| Crystal | Space group | Case | Theory | Result |
|---|---|---|---|---|
| monoclinic LuO7ScSi2 | C2 | neutral Si vacancy, supercell size: 33 atoms | PBE | total spin magnetic moment of the cell 4 μ_B; max. atomic spin moment m_s 0.817 μ_B |
| Hg3Zn2CdS3Se3 | P31m | (10-10) surface, 6.2 Å film | PBEsol | electron affinity 4.23 eV |
| cubic N4Ti3Zr | Pm-3m | - | r²SCAN | near-Fermi-level density of states (DOS, window half-width ≈ 0.4 eV) 0.421 states/eV per atom |
| rhombohedral cesium hexafluoroantimonate (CsSbF6) | R-3 | (11-20) surface plane, d_slab = 3.8 Å | HSE06@PBE | calculated E_gap 8.09 eV |